First-principles data

Compound, System, Method, Remark, Result
α-cristobalite SiO2(101) with 4.9 single silanols per nm², "reaction O-Sn(NMe2)3* + H2O2 → O-Sn(NMe2)2(OOH)* + HNMe2 (co-reactant's ligand exchange; following O-H* + Sn(NMe2)4 → O-Sn(NMe2)3* + HNMe2; the grafted Sn is bonded to one O of the surface), 1.63 nm² cell", transition-state theory on HSE06-D3(BJ)//r2SCAN+rVV10 with a ωB97M-V cluster correction, r2SCAN+rVV10 missed its lab check on barriers; the products lie above the transition state, "log10(r/s⁻¹) per free site from the gas at 1 Torr and 300 °C 4.6; log10(r/s⁻¹) per free site from the gas at 1 Torr and 400 °C 3.9; log10 surface reaction rate constant (s⁻¹, from the adsorbed state, 100 °C) 8.6; log10 surface reaction rate constant (s⁻¹, from the adsorbed state, 200 °C) 9.1; log10 surface reaction rate constant (s⁻¹, from the adsorbed state, 300 °C) 9.5; log10 surface reaction rate constant (s⁻¹, from the adsorbed state, 400 °C) 9.7"
"amorphous Si₄₀C₄₄H₆₀ (SiC:H, [H] = 42 at.%)", "reaction Si-C + CH3OH → Si-OCH3 + H-C of one molecule with one Si-C bond, single typical site, bond length 1.86 Å, target Si coordination: 1 H and 3 C, leaving C coordination: 4 Si, angles to the bond at C: 95°, 104°, 109°", r2SCAN+rVV10, not checked against measurements; the glass is a bond-switching model, pre-reactive complex energy relative to the separated reactants (free molecule and empty glass) 0.42 eV
clean TiN(100) surface, "surface N atom (bonded to 5 Ti, and to Ti of the adsorbate; level with the adsorbate-free surface's top heavy atom) beside the adsorbed product of the step Ti(OiPr)4 → Ti(OiPr)3* + OiPr*, adsorbed at an areal density of 0.86/nm²", r2SCAN ΔSCF on r2SCAN+rVV10 geometries, "its lab check passed, but had no case like this; not fully relaxed in its magnetic state; the product may have lower forms; the hole is probably overscreened in this small cell", "N 1s BE (vs. EF, one-point calibration to experiment) 397.50 eV; N 1s chemical shift referenced to the substrate's own N 1s line 0.28 eV; screening component of the substrate-referenced nitrogen 1s binding-energy shift 0.04 eV"
otherwise H-covered diamond(111), "reaction PH3(g) → PH2* + H* (dissociative adsorption) at two neighbouring top atoms (bare C and bare C), 0.88 nm² cell", RPBE//r2SCAN+rVV10, not checked against measurements; a structure isn't fully relaxed; its electronic state is in doubt, adsorption energy of the reactant before it reacts (negative values mean binding) 0.11 eV; E(product) − E(separated reactants) -2.53 eV